Computed values

sodium molybdenum chloride NaMo6Cl13 [No. 2], (001) surface plane, top layer Cl, then Na and, on the other side, top layer Cl, then Cl and Cl / r2SCAN+U+rVV10 / mean E_surf 0.28 J/m^2 / energy of the lowest unoccupied surface state below the CBM 0.26 eV / half the trace of the mean surface stress tensor (tensile positive) 0.0 N/m
KCu4AsS4 [No. 4], As-site Co / r2SCAN with HSE06 band edges (remark: further charges may be stable) / 0–0 transition energy for hole capture starting from charge state -1 1.15 eV / relaxation energy for hole capture in charge state -1 0.16 eV / average vibrational quantum for hole capture by a center of charge -1 28 meV / lower bound on the electron–phonon coupling strength (Huang–Rhys S) for hole capture at defect charge -1 5.8 / ΔEb (classical, nonradiative hole capture, q = -1) 1.51 eV / luminescence peak if a centre of charge -1 captures a hole radiatively 0.99 eV
monoclinic HfO2, O-site S next to interstitial O / PBE0 (remark: S_O–O_i(+6) has rearranged away from the named sites; S_O–O_i(+6) may not be converged; the host may rearrange around S_O(+6); S_O(+6) may not be converged) / binding energy (S_{O}⁶⁺ + O_{i}⁰ ⇌ (S_{O}–O_{i})⁶⁺, isolated defects minus complex) 3.35 eV
Cu3Sn [P63/mmc], dilute Mn solute / r2SCAN (remark: it replaces Cu; with a chemical potential of 0.0 eV for the replaced atom) / solution energy relative to the elemental solute 0.02 eV
Yb2Pb intermetallic [No. 194], (11-20) surface plane, top layer Yb2Pb, then Yb2Pb / r2SCAN / γ_surf 0.80 J/m^2
half-Heusler LiAuSb, (331) surface plane, top layer Li, then Au and, on the other side, top layer Sb, then Au / r2SCAN / mean E_surf 0.28 J/m^2 / half the trace of the mean surface stress tensor (tensile positive) 0.2 N/m
KZn2(BO3)Cl2 [No. 155], Cl-on-O antisite / HSE06 / (-/+) transition level above the valence band 3.95 eV / (-/+) transition level below the conduction band 1.63 eV
AgAlSeS [No. 9], (110) surface plane, top layer S, then Al, from the bulk band edges / r2SCAN / EA 4.11 eV